DFT results

orthorhombic Ca$_3$MnN$_4$ [Pnma] / r²SCAN / calculated whole band gap of the insulating spin 1.96 eV
paramontroseite VO2 [Pnma] / r2SCAN+U / calculated whole band gap of the insulating spin 2.94 eV